DFT results

Ni2Si [Pnma, no. 62], Cu(Si), chemical-potential range limited by precipitation of the pure elements or by vacancies forming spontaneously, without other compounds as competing phases | r2SCAN meta-GGA (remark: not checked against measurements) | defect formation energy of dissolved Cu, Ni-rich chemical potentials, bulk Cu reference: -0.18 eV | defect formation energy of dissolved Cu, Si-rich chemical potentials, bulk Cu reference: 1.40 eV
ZrB2 [P6/mmm], Ge on Zr's site | optB86b-vdW on r2SCAN geometries (remark: not checked against measurements; may not be converged with the cell's size) | solution energy of Ge relative to bulk Ge and bulk Zr: 6.12 eV
RhSi [Pnma, no. 62], S bound to the Si vacancy, S coordination: 6 Rh + 2 Si, incl. E_f of the Si vacancy, μ_S from S2(g), μ_Si from elemental Si | RPBE on rescaled r2SCAN geometries (remark: not checked against measurements) | solution energy without ZPE correction: 1.07 eV | ZPE-corrected solution energy (ZPE from r2SCAN): 1.10 eV
MoSi2 [I4/mmm, no. 139], Ca(Mo) | r2SCAN meta-GGA (remark: not checked against measurements; may not be converged with the cell's size) | solution energy of Ca relative to bulk Ca and bulk Mo: 4.85 eV
an extra La atom in amorphous Zn2SiO4, charge +3, Fermi level at mid-gap, mean over cells' lowest sites | HSE06 on r2SCAN geometries (remark: not checked against measurements; a learned potential made the glass) | E_sol vs. isolated La atom: -11.27 eV
Mo_i in amorphous Zn2SiO4, +4 charge state, Fermi level at the middle of the gap, averaged over supercells using the most stable site in each | PBEsol on r2SCAN geometries (remark: not checked against measurements; a learned potential made the glass) | formation energy in the Mo-rich limit (bulk Mo reference): 0.27 eV
Ir_i in amorphous Ta2O5, -1 charge state, Fermi level at the middle of the gap, averaged over supercells using the most stable site in each | r2SCAN meta-GGA (remark: not checked against measurements; a learned potential made the glass) | formation energy in the Ir-rich limit (bulk Ir reference): 3.87 eV | E_sol vs. isolated Ir atom: -3.23 eV
an extra Ca atom in borosilicate glass with four B to 15 Si, charge +1, Fermi level at mid-gap, mean over cells' lowest sites | HSE06 on r2SCAN geometries (remark: not checked against measurements; the glass is a bond-switching model; charge or spin leaves the guest in some cells) | E_sol vs. isolated Ca atom: -2.37 eV
a-GeSe, one N2 molecule, most stable location in one simulation box, center-to-nearest-atom distance in undisturbed glass: 2.8 Å, shortest contact: N···Se 2.94 Å | PBE0-D3(BJ) on r2SCAN+rVV10 geometries (remark: not checked against measurements; a learned potential made the glass) | gas insertion energy E_ins (w.r.t. the free gas, negative for binding): 0.24 eV
IrO2 [P42/mnm, no. 136], Re(Ir) | r2SCAN meta-GGA (remark: not checked against measurements) | solution energy of Re relative to bulk Re and bulk Ir: -1.98 eV
W2C [P-31m, no. 162], N(i), ground-state site, N source gas: N2 | r2SCAN+rVV10 on rescaled r2SCAN geometries (remark: not checked against measurements; the lowest interstitial has a host atom off its site, which may take a high barrier to reach; in the undisturbed crystal it would dissolve less, bind to vacancies more strongly and perhaps move faster) | solution energy without ZPE correction: 0.79 eV | ZPE-corrected solution energy (ZPE from r2SCAN): 0.81 eV
Ta5N6 [P63/mcm, no. 193], In(i) | PBEsol on r2SCAN geometries (remark: not checked against measurements; it pushes an atom of Ta off its site) | In defect formation energy (reference: elemental bulk In): 4.77 eV
a-Zr2Al2O7, one Kr atom, most stable location in one simulation box, center-to-nearest-atom distance in undisturbed glass: 1.58 Å, shortest contact: Kr···O 2.58 Å | r2SCAN+rVV10 (remark: not checked against measurements; a learned potential made the glass; bonds of the glass change) | gas insertion energy E_ins (w.r.t. the free gas, negative for binding): 2.79 eV | change in zero-point energy on dissolution: 0.03 eV
ZrSi2 [Cmcm, no. 63], Cl bound to the Si vacancy, most stable of the nonequivalent Si vacancy sites, Cl with 10 Si and 4 Zr neighbors, including vacancy formation, Cl uptake from HCl with H2 evolution, Si chemical potential set by pure Si | PBEsol on rescaled r2SCAN geometries (remark: not checked against measurements) | solution energy without ZPE correction: 2.28 eV | ZPE-corrected solution energy (ZPE from r2SCAN): 2.26 eV
an extra Mo atom in amorphous ZrO2, charge +6, Fermi level at mid-gap, mean over cells' lowest sites | DD-PBE0 on r2SCAN geometries (remark: not checked against measurements; a learned potential made the glass) | E_sol vs. isolated Mo atom: -5.49 eV
Ta4N5 [I4/m, no. 87], Cd(Ta) | RPBE on r2SCAN geometries (remark: not checked against measurements) | solution energy of Cd relative to bulk Cd and bulk Ta: 4.66 eV
W2N [I41/amd], interstitial Cr | RPBE on r2SCAN geometries (remark: not checked against measurements; the host's order may not be its lowest) | Cr defect formation energy (reference: elemental bulk Cr): 5.00 eV
Ni2Al3 [P-3m1, no. 164], Pd(Ni) | optB86b-vdW on r2SCAN geometries (remark: not checked against measurements) | solution energy of Pd relative to bulk Pd and bulk Ni: -0.17 eV
Mo3Al [Pm-3n, no. 223], Ge(Al), chemical-potential range limited by precipitation of the pure elements or by vacancies forming spontaneously, without other compounds as competing phases | optB86b-vdW on r2SCAN geometries (remark: not checked against measurements) | defect formation energy of dissolved Ge, Mo-rich chemical potentials, bulk Ge reference: -0.69 eV | defect formation energy of dissolved Ge, Al-rich chemical potentials, bulk Ge reference: 0.22 eV
OsAl [Pm-3m], Ru on Os's site | RPBE on r2SCAN geometries (remark: not checked against measurements) | solution energy of Ru relative to bulk Ru and bulk Os: -0.53 eV
Al3Sc [Pm-3m, no. 221], Br bound to the Sc vacancy, Br neighboring 12 Al, incl. Sc vacancy formation, μ_Br from HBr with H2 as product, μ_Sc from pure Sc | r2SCAN meta-GGA (remark: not checked against measurements) | solution energy without ZPE correction: 4.88 eV | E_sol (with ZPE): 4.88 eV
Ru2Al3 [I4/mmm, no. 139], La(Ru), chemical-potential range limited by precipitation of the pure elements or by vacancies forming spontaneously, without other compounds as competing phases | PBEsol on r2SCAN geometries (remark: not checked against measurements) | defect formation energy of dissolved La, Ru-rich chemical potentials, bulk La reference: 4.13 eV | defect formation energy of dissolved La, Al-rich chemical potentials, bulk La reference: 2.45 eV
NbAl3 [I4/mmm, no. 139], Zn(Al), most stable of the symmetry-inequivalent sites | optB86b-vdW on r2SCAN geometries (remark: not checked against measurements) | solution energy of Zn relative to bulk Zn and bulk Al: 0.34 eV
boron-doped amorphous silica (4 B per 15 Si, Si30B8O72 supercell), one N2 molecule, most stable location in one simulation box, center-to-nearest-atom distance in undisturbed glass: 3.21 Å, shortest contact: N···B 3.11 Å | r2SCAN+rVV10 (remark: not checked against measurements; the glass is a bond-switching model) | gas insertion energy E_ins (w.r.t. the free gas, negative for binding): -0.32 eV | change in zero-point energy on dissolution: 0.02 eV